Compound, Space group, Functional, Result
La3LuZr4O14, R-3m, r2SCAN, in-plane electron effective mass m*ab 0.78 m_0; effective mass of electrons along the crystallographic c axis 1.0 m_0
triclinic LiC5H3O2N4·2H2O, "P1, #1", r2SCAN+rVV10, electric field gradient (EFG) Vzz at lithium nuclei 0.101 ×10²¹ V/m²; asymmetry parameter of the electric field gradient at Li 0.40; unsigned quadrupole coupling constant (QCC) of Li 0.098 MHz; Li NQR frequency ν_NQR (highest line) 0.050 MHz